Calculations on Mg$_{2}$Cd$_{2}$S$_{3}$Se in Pmm2 with DFT-PBEsol (remark: doubtful) yield a direction-averaged hole mass m$_{h}$ (harmonic mean) of 0.444 mₑ. Calculations on KBa$_{2}$BiO$_{5}$ in Immm (under biaxial strain of -0.5% in the (010) plane) with DFT-PBEsol (remark: doubtful) yield a direction-averaged hole mass m$_{h}$ (harmonic mean) of 1.752 mₑ. Calculations on C$_{4}$H$_{4}$FN$_{3}$O in P2$_{1}$/c (at 6 gigapascals) with SCAN yield a direction-averaged hole mass m$_{h}$ (harmonic mean) of 3.728 mₑ. With GLLB-SC, we obtain for GaAlN2 in Cm (-2.4% biaxial strain in the (001) plane) a direction-averaged hole mass m$_{h}$ (harmonic mean) of 0.724 mₑ. Calculations on InSc$_{3}$STe$_{5}$ in Cm with DFT (r2SCAN) yield a direction-averaged hole mass m$_{h}$ (harmonic mean) of 0.448 mₑ. With DFT (r2SCAN), we obtain for Mg$_{4}$ZnS$_{5}$ in R$\bar{3}$m a direction-averaged hole mass m$_{h}$ (harmonic mean) of 0.978 mₑ and a median of the energy distribution of optical transitions of 7.025 eV. Calculations on CaCu$_{2}$Te$_{2}$ in P$\bar{3}$m1 with v2-sregTM yield a direction-averaged hole mass m$_{h}$ (harmonic mean) of 0.269 mₑ. Calculations on CsCl-type CsBr (under biaxial strain of -2.4% in the (110) plane) with DFT (r2SCAN) (remark: doubtful) yield a direction-averaged hole mass m$_{h}$ (harmonic mean) of 1.185 mₑ. With DFT-PBEsol, we obtain for Sr4Zr3O10 in I4/mmm (+3% uniaxial strain along [100], other dimensions held) a direction-averaged hole mass m$_{h}$ (harmonic mean) of 1.476 mₑ, an E$_{strained}$ − E$_{unstrained}$ of 10.75 meV/atom and an applied uniaxial stress (σ > 0 for tension) of 7.779 GPa. Calculations on LiSc$_{2}$BiO$_{6}$ in R3 (-2.25% biaxial strain in (0001), no Poisson relaxation) with hybrid DFT (HSE06) (remark: doubtful) yield a direction-averaged hole mass m$_{h}$ (harmonic mean) of 1.704 mₑ. With DFT (r2SCAN), we obtain for CdTiSi2O7 in C2 a direction-averaged hole mass m$_{h}$ (harmonic mean) of 2.446 mₑ and a median of the energy distribution of optical transitions of 8.779 eV. With DFT (LDA), we obtain for Sr5PbSe6 in P-31m a direction-averaged hole mass m$_{h}$ (harmonic mean) of 0.517 mₑ.